Computed values

With r²SCAN, we obtain for AlMg5Sc2 [Amm2] an electrons per atom (filled shells, Sc 3d) of 2.2, a band centre from the Fermi level (filled shells, Sc 3d) of -1.08 eV, an electrons per atom (filled shells, Al 3p) of 3.3 and a band centre from the Fermi level (filled shells, Al 3p) of -2.21 eV.

With r²SCAN, we obtain for IrSnTi [Pnma] an electrons per atom (filled shells, Sn 5p) of 3.0 and a band centre from the Fermi level (filled shells, Sn 5p) of -3.88 eV.

Calculations on Al6Sc5Y [Immm] with r²SCAN yield an electrons per atom (filled shells, Y 4d) of 2.5, a band centre from the Fermi level (filled shells, Y 4d) of -2.30 eV, an electrons per atom (filled shells, Sc 3d) of 2.0, a band centre from the Fermi level (filled shells, Sc 3d) of -1.88 eV, an electrons per atom (filled shells, Al 3p) of 2.3 and a band centre from the Fermi level (filled shells, Al 3p) of -2.68 eV.

Calculations on B2BaO5Sr [P2_1/c] with r²SCAN yield an electrons per atom (filled shells, Ba 5p) of 5.9, a band centre from the valence band top (filled shells, Ba 5p) of -10.43 eV, an electrons per atom (filled shells, B 2p) of 1.1, a band centre from the valence band top (filled shells, B 2p) of -4.00 eV, an electrons per atom (filled shells, O 2p) of 5.1 and a band centre from the valence band top (filled shells, O 2p) of -2.27 eV.

Calculations on BiLuO3 [R3c] with r²SCAN yield an electrons per atom (filled shells, Lu 5d) of 1.2, a band centre from the valence band top (filled shells, Lu 5d) of -2.89 eV, an electrons per atom (filled shells, Lu 4f) of 14, a band centre from the valence band top (filled shells, Lu 4f) of -1.77 eV, an electrons per atom (filled shells, Bi 6s) of 1.7 and a band centre from the valence band top (filled shells, Bi 6s) of -8.03 eV.

Calculations on C5H3CoN8NaO2 [C2/c] with r²SCAN+rVV10 yield an electrons per atom (filled shells, N 2p) of 3.2, a band centre from the valence band top (filled shells, N 2p) of -5.34 eV, an electrons per atom (filled shells, H 1s) of 0.6 and a band centre from the valence band top (filled shells, H 1s) of -6.76 eV.

With r²SCAN, we obtain for Ba2Ga6NiRu [R-3m] an electrons per atom (filled shells, Ga 4s) of 1.3, a band centre from the Fermi level (filled shells, Ga 4s) of -6.39 eV, an electrons per atom (filled shells, Ga 4p) of 2.2 and a band centre from the Fermi level (filled shells, Ga 4p) of -3.03 eV.

With r²SCAN, we obtain for La2NiPd4Sb3 [P-4m2] an electrons per atom (filled shells, La 5d) of 2.1, a band centre from the Fermi level (filled shells, La 5d) of -2.36 eV, an electrons per atom (filled shells, La 4f) of 0.2, a band centre from the Fermi level (filled shells, La 4f) of -1.76 eV, an electrons per atom (filled shells, Ni 3d) of 8.8 and a band centre from the Fermi level (filled shells, Ni 3d) of -1.41 eV.

Calculations on C20H20CoN6O10 [P-1] with r²SCAN+rVV10 yield an electrons per atom (filled shells, N 2p) of 3.0, a band centre from the valence band top (filled shells, N 2p) of -6.90 eV, an electrons per atom (filled shells, H 1s) of 0.6 and a band centre from the valence band top (filled shells, H 1s) of -7.76 eV.

With r²SCAN, we obtain for Ca6HNSn2 [Fm-3m] an electrons per atom (filled shells, Sn 5s) of 1.7, a band centre from the valence band top (filled shells, Sn 5s) of -6.61 eV, an electrons per atom (filled shells, Sn 5p) of 4.5, a band centre from the valence band top (filled shells, Sn 5p) of -1.14 eV, an electrons per atom (filled shells, N 2p) of 4.9 and a band centre from the valence band top (filled shells, N 2p) of -2.61 eV.

Calculations on Cl6Cu2KMn [C2/c] with r²SCAN+U+rVV10 yield an electrons per atom (filled shells, K 3p) of 6.0, a band centre from the Fermi level (filled shells, K 3p) of -12.77 eV, an electrons per atom (filled shells, Cu 3d) of 9.6, a band centre from the Fermi level (filled shells, Cu 3d) of -1.62 eV, an electrons per atom (filled shells, Mn 3d) of 5.2 and a band centre from the Fermi level (filled shells, Mn 3d) of -3.76 eV.

Calculations on CsCl-type LuPd [Pm-3m] with r²SCAN yield an electrons per atom (filled shells, Lu 5d) of 2.0, a band centre from the Fermi level (filled shells, Lu 5d) of -2.71 eV, an electrons per atom (filled shells, Lu 4f) of 14, a band centre from the Fermi level (filled shells, Lu 4f) of -5.19 eV, an electrons per atom (filled shells, Pd 4d) of 9.2 and a band centre from the Fermi level (filled shells, Pd 4d) of -3.59 eV.